{"formula": "Cu monomer at an A step (square microfacet) on Ti(0001)", "xc": "RPBE", "remark": "the same calculation in r2SCAN+rVV10 missed its lab check on barriers", "upper-terrace diffusion barrier (hopping) [eV]": 0.040, "energy barrier for hops parallel to the step, at its lower edge [eV]": 0.268, "activation energy for hopping down over the step edge, starting at the upper edge [eV]": 0.585, "ΔE_ES for the hopping mechanism, E_TS(descent) − E_TS(terrace) [eV]": 0.580, "step-edge exchange barrier for downward transport, referenced to the adatom at the upper edge [eV]": 0.458, "ES barrier for descent by exchange, E_saddle(step) − E_saddle(terrace) [eV]": 0.452}
{"formula": "Zr monomer at an A step (square microfacet) on Rh(111)", "xc": "r2SCAN+rVV10", "remark": "this method missed its lab check on barriers; the slab's magnetism may be an artefact", "upper-terrace diffusion barrier (hopping) [eV]": 0.281, "energy barrier for hops parallel to the step, at its lower edge [eV]": 0.370, "activation energy for hopping down over the step edge, starting at the upper edge [eV]": 0.811, "ΔE_ES for the hopping mechanism, E_TS(descent) − E_TS(terrace) [eV]": 0.909, "step-edge exchange barrier for downward transport, referenced to the adatom at the upper edge [eV]": 0.352, "ES barrier for descent by exchange, E_saddle(step) − E_saddle(terrace) [eV]": 0.450}
{"formula": "a single Sb adatom at a B step (with a triangular microfacet) of Pt(111)", "xc": "RPBE", "remark": "the same calculation in r2SCAN+rVV10 missed its lab check on barriers", "upper-terrace diffusion barrier (hopping) [eV]": 0.292}